With transition-state theory on HSE06-D3(BJ)//r²SCAN+rVV10, we obtain for the reaction [C5H9O2]* + Hf(NMe2)4 → NMe2* + [C5H9O2]Hf(NMe2)3 (Hf(NMe2)4 = tetrakis(dimethylamido)hafnium) at a full inhibitor layer of pivalic acid (bound by tBuCOOH + OH* → C5H9O2* + H2O; 2.8 per nm²), less one molecule per cell, on OH-terminated amorphous SiO2 (4.1 OH nm⁻²) (cell footprint 1.45 nm², gas pressure set to 10 Pa) (remark: not checked against measurements; an unconfirmed saddle; one patch of a glass that a learned potential made; the slab has a lower form; with estimated vibrations) a log10(k/s⁻¹) from the adsorbed state at 250 °C of -4.3.
With r²SCAN+rVV10, we obtain for the reaction Si-H + H2 → Si-H + H2 of one molecule with one Si-H bond in hydrogenated amorphous silicon carbonitride (SiCN:H) with 39% H (modelled as Si36N22C28H54) (at one 1.5 Å bond picked as typical, with the attacked Si bonded to 1 H, 1 N and 2 C, and the leaving H to 1 Si) (remark: barely checked against measurements; the glass is a bond-switching model; other bonds change too; probably about 0.2 eV too low, to judge by coupled cluster on molecules) a barrier height ΔE‡ relative to the infinitely separated molecule and glass of 2.54 eV and an activation energy Ea from the lowest-energy pre-reaction state at the bond of 2.63 eV.
With LAK ΔSCF on r²SCAN geometries, we obtain for the metal atom (of those within 4 Å) whose 1s level changes most at an O vacancy (charge +2) in amorphous In-Ga-Zn oxide (In:Ga:Zn = 4:2:3) (remark: not checked against measurements; a learned potential made the glass; some sites include a lasting rearrangement of the glass) a 1σ scatter in ΔEB(In 3d) over 8 sites where the atom is In of 0.12 eV.
Calculations on the V_O-Ti_Hf complex in HfO2 (Pca21) (most stable configuration of each charge state) with r2SCAN (remark: the supercell may bias an open shell's anisotropy; not checked against measurements) yield a lowest of the three principal elastic dipole components, charge +1, Fermi level pinned to the VBM (positive = lattice dilation) of -10.7 eV, an elastic dipole tensor, middle principal component, q = +1, EF at VBM, positive if the defect expands the lattice of -5.1 eV and a largest principal value of the elastic dipole tensor in charge state +1 with the Fermi level at the VBM (positive for lattice expansion) of 1.3 eV.
Calculations on a free pair of neutral zinc and hafnium atoms (pair energy minus the sum of the isolated-atom energies, lowest state found) with scalar-relativistic r²SCAN (remark: not checked against measurements) yield an interatomic potential at 0.35 Å of 7643.5 eV, an interatomic potential at 0.4 Å of 5138.8 eV, an interatomic potential at 0.45 Å of 3583.4 eV, an interatomic potential at 0.5 Å of 2568.0 eV, an interatomic potential at 0.6 Å of 1374.3 eV and an interatomic potential at 0.7 Å of 746.4 eV.
With scalar-relativistic r²SCAN, we obtain for an isolated pair of neutral He and Nb atoms (lowest electronic state found) a HOMO energy at 2.2 Å of -3.52 eV.
With scalar-relativistic PBE0, we obtain for a free pair of neutral strontium and hafnium atoms (pair energy minus the sum of the isolated-atom energies, lowest state found) (remark: not checked against measurements) an interatomic potential at 0.8 Å of 566.2 eV, an interatomic potential at 0.9 Å of 351.8 eV and an interatomic potential at 1 Å of 223.7 eV.
Calculations on the reaction CH2C(O)N* → CH2CN* + O* on Cu(111) with r²SCAN+rVV10//rev-vdW-DF2 (remark: not checked against measurements) yield a reaction energy for separately adsorbed reactants and products of 0.12 eV.
Calculations on the entrance-channel complex of the gas-phase MoO2Br2 + AlH(CH3)2 → MoH(O)2Br + Al(CH3)2Br exchange reaction (spin singlet) with ωB97X-D3(BJ) yield an Al-Br bond distance (bond that forms during the reaction) of 3.93 Å and a Mayer bond order for the aluminum–bromine bond established in the course of the reaction of 0.00.
With LDA, we obtain for a bilayer of H-WSTe (Te-W-S from the bottom) on MoSe2 in AbA BaB stacking (sites lettered from the bottom, anions in capitals, strained to a common lattice) (remark: not checked against measurements) a vdW gap d_vdW (atomic plane to atomic plane) of 3.180 Å, a change in electrostatic potential from the bottom vacuum to the top vacuum of -1179.7 mV, an interlayer shear phonon frequency with the layers treated as rigid of 21.7 cm^-1 and a rigid-layer breathing mode frequency of 30.6 cm^-1.
Calculations on Al_i in Cu2Al3 (P-3m1) with r2SCAN (remark: not checked against measurements) yield a defect formation energy (effective), E_f^eff, for the on-stoichiometry crystal at 300 °C of 1.46 eV.
With PBEsol + Landauer transport, we obtain for the Σ89 (850)[001] symmetric tilt grain boundary in fcc Al (remark: the same calculation in r2SCAN missed its lab check) a specific resistance of 0.363 fΩ m², a mean reflection coefficient for electrons of 34.9 % and a G/A (Landauer) of 0.9614 ×10¹⁵ S/m².
With optB88-vdW//rev-vdW-DF2, we obtain for CH2C(C)C(C)CHCHC* → CH2C(C)CCHCHC* + C* on Ru(0001) (remark: the same calculation in rev-vdW-DF2 missed its lab check) an ETS − EIS, with the adsorbed reactant as initial state of 1.35 eV.
Calculations on the gas-phase ion-pair dissociation e⁻ + FeH(CO)4 → Fe(CO)4⁺ + H⁻ + e⁻ with ωB97M-V//ωB97X-D3(BJ) (remark: not checked against measurements; far from the other functionals; a ground state's spin is unsure) yield a 0 K thermochemical threshold energy of 8.77 eV.
Calculations on a surface F atom (bonded to Al; 0.5 Å below the surface's top heavy atom; one of 2 alike) of amorphous Al2O3 with 7.2 F per nm² with r²SCAN on r²SCAN+rVV10 geometries (remark: one small patch, and a learned potential made the glass; the surface is metastable, as it has a lower form) yield an atoms-in-molecules (AIM) charge on F in the ground state of -0.85 e, a Bader charge on F in the core-hole state, including the charge of the hole of 0.01 e and a CLS_max − CLS_min for F 1s over like atoms (initial state) of 0.67 eV.
Calculations on W(110) under 1.5% of biaxial tension with r²SCAN+rVV10 yield a work function of 4.92 eV.
Calculations on the gas-phase electron-impact dissociative ionization Ge(NCO)4 + e⁻ → NCO⁺ + Ge(NCO)3 + 2e⁻ with B2GP-PLYP-D3(BJ)//ωB97X-D3(BJ) (remark: not checked against measurements) yield a 0 K thermochemical threshold energy of 15.97 eV.
Calculations on Cl atom adsorbed on the Mo(110) surface with rev-vdW-DF2 yield a nearest surface Mo distance from adsorbate Cl of 2.49 Å.
With ωB97X-D3(BJ), we obtain for gaseous B(CH2Ph)Cl2 (name: (benzyl)dichloroborane) a zero-point vibrational energy of 3.457 eV.
Calculations on the removal of one surface atom as AsCl3(g) on Cl/GaAs(110) with 11.8 Cl atoms nm⁻² adsorbed on the originally clean surface (1.35 nm² surface cell) with rev-vdW-DF2//r²SCAN+rVV10 (remark: not checked against measurements; a rebuilt layer, which a real surface needn't reach; an upper bound) yield an energy cost of removal at the easiest site found, with any ligands abstracted from the surface of 1.53 eV.
With r²SCAN+rVV10, we obtain for wurtzite GaN with Sc on 50% of the cation sites ((0001) film at 0% biaxial strain, one quasi-random Ga24Sc24N48 cell) a (Z*11 + Z*22)/2 of Ga, mean, with axis 3 along c of 2.77 e, a Z*33(Ga), mean, with axis 3 along c of 2.86 e, a (Z*11 + Z*22)/2 of Sc, mean, with axis 3 along c of 3.06 e, a Z*33(Sc), mean, with axis 3 along c of 3.33 e, a (Z*11 + Z*22)/2 of N, mean, with axis 3 along c of -2.91 e and a Z*33(N), mean, with axis 3 along c of -3.09 e.
Calculations on P21/c ZrO2 with 6.25% of the cations replaced by Sb, charge-balanced by O vacancies at 1.56% site concentration (zero stress, one Zr30Sb2O63 special quasirandom structure (SQS)) with LDA (remark: not checked against measurements) yield an energy relative to the polar orthorhombic Pca2_1 phase of -25.4 meV per formula unit.
Calculations on Ti substituted at the Ru position in non-crystalline Ru80P20 (site-averaged) with RPBE on r²SCAN geometries (remark: the same calculation in r2SCAN missed its lab check; a learned potential made the glass; sites were chosen for an easy hop of the host's atom) yield a difference in vacancy-mediated diffusion activation energy from Ru self-diffusion, taken as barrier difference less vacancy binding energy of -0.76 eV.
With r²SCAN-D4//ωB97X-D3(BJ), we obtain for the gas-phase ion-pair formation e⁻ + GeH3F → GeH3⁺ + F⁻ + e⁻ (remark: not checked against measurements) a 0 K thermochemical threshold energy of 10.13 eV.
With optB88-vdW//rev-vdW-DF2, we obtain for MoO2N* → MoON* + O* on the Mo/N-terminated β-Mo2N(001) surface (remark: the same calculation in rev-vdW-DF2 missed its lab check) an ETS − EIS, with the adsorbed reactant as initial state of 1.09 eV.
With r²SCAN+rVV10, we obtain for Zn-doped rutile TiO2 with 1 Zn replacing Ti and 1 O vacancy per 8 formula units (lowest-energy configuration found, relaxed to zero stress, space group Cm) (remark: not checked against measurements) an effective number of neighbours coordinating titanium of 5.4, a Δr_max(Ti) from the ideal site of 0.39 Å and a Δr_max(O) from the ideal site of 0.17 Å.
With HISS, we obtain for Te_O in monoclinic Ga2O3 (O site with Ga coordination number 4 and average bond distance 2.01 Å, supercell moment 0 μB for charge +6, 1 μB for charge +5, metastable atomic arrangement for charge +5) (remark: it has rearranged away from the named sites; the same atoms are lower as another defect; one charge is never the lowest (negative U); an unsure charge correction; this method missed its lab check) a (+5/+6) transition level above the valence band of 2.57 eV and a (+5/+6) transition level below the conduction band of 2.82 eV.
With PBEsol, we obtain for Ti on Ga's site in ZnInGaO4 (R3m) (ordered model, charge +1) (remark: its small supercell probably lowers the symmetry) a Ti self-force constant along the softest principal axis of 18.7 eV/Å², an on-site IFC of Ti (intermediate axis) of 30.1 eV/Å² and an on-site IFC of Ti (stiffest axis) of 30.1 eV/Å².
Calculations on gaseous ZrF3Cl (name: chlorotrifluorozirconium) with B2GP-PLYP-D3(BJ)//ωB97X-D3(BJ) (remark: not checked against measurements) yield an IE_ad of 11.85 eV, an adiabatic electron affinity (AEA) of 0.84 eV and a negative-ion vertical detachment energy of 2.00 eV.
With r²SCAN+rVV10, we obtain for a shorted capacitor of polar (Pca21) ZrO2 (001) between LaO-ended LaNiO3(001) electrodes (8 cation planes thick, cubic perovskite LaNiO3 strained to fit the film, abrupt single-domain model, polarization counted from cubic fluorite, at the interface that the polarization points toward) (remark: not checked against measurements; the electrode is strained by up to 5.7%; an electrode reconstructed) a Zr(film)–O(electrode) contacts per unit interface area of 15.0 per nm², a minimum d(Zr–O) across the interface (film Zr, electrode O) of 2.11 Å, a ⟨d⟩ of Zr(film)–O(electrode) contacts of 2.14 Å, an O(film)–La(electrode) contacts per unit interface area of 15.0 per nm², a minimum d(O–La) across the interface (film O, electrode La) of 2.45 Å and a ⟨d⟩ of O(film)–La(electrode) contacts of 2.48 Å.
Calculations on a free pair of neutral tungsten and bismuth atoms (lowest-energy state found, zero impact parameter, as a function of c.m. collision energy) with scalar-relativistic MP2 (remark: not checked against measurements) yield a minimum internuclear distance at a collision energy of 300 eV of 1.040 Å.
With PBEsol on r²SCAN geometries, we obtain for Co migration by the vacancy mechanism in RuTi (Pm-3m) (on Ti's site, paired with a vacancy of Ti) (remark: not checked against measurements; an upper bound; activation energies built on it missed their lab check) an activation energy for migration in three dimensions of 2.75 eV and a highest transition-state energy among the impurity hops, referenced to the ground-state impurity–vacancy complex of 2.46 eV.